clean (110)-oriented RuAl surface, surface Ru atom (bonded to 6 Al and 4 Ru, and to 2 C of the adsorbate; 0.2 Å above the adsorbate-free surface's top heavy atom; one of 2 alike) beside intact adsorbed hexafluorobutadiene, coverage 1.00 per nm²
functional: r²SCAN ΔSCF on r²SCAN+rVV10 geometries
remark: its lab check passed, but had no case like this; at best metastable, as a reacted form is lower
core-level Ru 3d5/2 binding-energy shift (relative to the substrate's own line): 0.46 eV
initial-state part of the Ru 3d5/2 shift (relative to the substrate's own line): 0.35 eV
final-state (screening) part of the Ru 3d5/2 shift (relative to the substrate's own line): 0.11 eV